Calculated properties

## Ta5Nb in No. 65
r²SCAN results
reflectance at 450 nm: 43 %
reflectance at 550 nm: 37 %
reflectance at 633 nm: 52 %
reflectance at 650 nm: 58 %

## Y3Rh7P4 in C2/m
r²SCAN results
reflectance at 450 nm: 46 %
reflectance at 550 nm: 52 %
reflectance at 633 nm: 52 %
reflectance at 650 nm: 52 %

## Fe3Co in No. 63
r²SCAN results
reflectance at 450 nm: 52 %
reflectance at 550 nm: 54 %
reflectance at 633 nm: 55 %
reflectance at 650 nm: 55 %

## Ta2RhGa3 in No. 194
r²SCAN results
reflectance at 450 nm: 51 %
reflectance at 550 nm: 46 %
reflectance at 633 nm: 52 %
reflectance at 650 nm: 53 %